Calculated properties

Formula	Space group	System	Method	Remark	Result
tetragonal yttrium palladium germanide (Y2PdGe2)	P4/mbm, no. 127	-	DFT (PBEsol)	without LO-TO splitting	highest zone-center phonon frequency 238 cm⁻¹
tetragonal strontium scandium antimonide (SrScSb)	I4/mmm, no. 139	neutral Sb(Sc), calculated in a cell of 30 atoms	r²SCAN+SOC	-	density of states within about 0.4 eV of the Fermi level 0.728 states/eV per atom
A15 niobium-germanium	-	K(Nb), sublattice concentration 1/24	HSE06 hybrid DFT	-	density of states within about 0.4 eV of the Fermi level 0.656 states/eV per atom
tetragonal Pb2SSe	I41/amd, no. 141	-	PET-MAD-S 1.6 (machine-learned potential)	-	volume 28.2 Å³ per atom
ScAl3N4	P-43m	-	optB86b-vdW	-	volume 11.5 Å³ per atom
Cs2PdTe2	Pbam	Au substituting for Pd, 1 in 8	optB88-vdW	-	calculated widest gap near the Fermi level 0.550 eV; calculated gap between filled and empty levels 0.000 eV
tetragonal calcium lanthanum palladium phosphide (CaLaPd5P2)	P4/mmm, no. 123	Y(La), sublattice concentration 1/4	r²SCAN-L	-	density of states within about 0.4 eV of the Fermi level 0.250 states/eV per atom
rhombohedral Ga7P6As	R3m, no. 160	-	vdW-DF-C09	-	calculated widest gap near the Fermi level 1.347 eV; calculated gap between filled and empty levels 1.347 eV